{"compound": "gaseous BCl2(NHMe)⁻", "system": "doublet, anion of: dichloro(methylamino)borane", "method": "ωB97X-D3(BJ)", "remark": "the ion is at best metastable", "distance from the B centre to the nearest ligand Cl atom [Å]": 1.873, "longest center-to-ligand B–Cl distance [Å]": 1.885, "B–N distance [Å]": 1.475, "bond angle ∠(Cl–B–Cl) [deg]": 112, "smallest Cl–B–N valence angle [deg]": 111, "maximum bond angle θ(Cl-B-N) [deg]": 113}
{"compound": "gaseous BCl3(OH2)⁻", "system": "doublet, in loosely held pieces, anion of: aquatrichloroboron", "method": "ωB97X-D3(BJ)", "minimum B-Cl distance [Å]": 1.863, "B–O distance [Å]": 1.415}
{"compound": "gaseous BCl3(OMe2)", "system": "name: trichloro(dimethyl ether)boron", "method": "ωB97X-D3(BJ)", "distance from the B centre to the nearest ligand Cl atom [Å]": 1.815, "longest center-to-ligand B–Cl distance [Å]": 1.827, "B–O distance [Å]": 1.622, "minimum Cl-B-Cl angle [deg]": 112, "largest Cl–B–Cl bond angle [deg]": 113, "smallest Cl–B–O valence angle [deg]": 105}
{"compound": "gaseous BCl2(OiPr)⁻", "system": "doublet, anion of: dichloro(isopropoxy)borane", "method": "ωB97X-D3(BJ)", "remark": "the ion is at best metastable", "distance from the B centre to the nearest ligand Cl atom [Å]": 1.863, "longest center-to-ligand B–Cl distance [Å]": 1.923, "B–O distance [Å]": 1.413, "bond angle ∠(Cl–B–Cl) [deg]": 110, "smallest Cl–B–O valence angle [deg]": 110, "maximum bond angle θ(Cl-B-O) [deg]": 113}
{"compound": "gaseous BCl2(OEt)", "system": "name: dichloro(ethoxy)borane", "method": "ωB97X-D3(BJ)", "distance from the B centre to the nearest ligand Cl atom [Å]": 1.756, "longest center-to-ligand B–Cl distance [Å]": 1.767, "B–O distance [Å]": 1.334, "bond angle ∠(Cl–B–Cl) [deg]": 119, "smallest Cl–B–O valence angle [deg]": 119, "maximum bond angle θ(Cl-B-O) [deg]": 123}
{"compound": "gaseous BCl2(OH)", "system": "name: dichloro(hydroxy)borane", "method": "ωB97X-D3(BJ)", "distance from the B centre to the nearest ligand Cl atom [Å]": 1.748, "longest center-to-ligand B–Cl distance [Å]": 1.764, "B–O distance [Å]": 1.345, "bond angle ∠(Cl–B–Cl) [deg]": 120, "smallest Cl–B–O valence angle [deg]": 119, "maximum bond angle θ(Cl-B-O) [deg]": 121}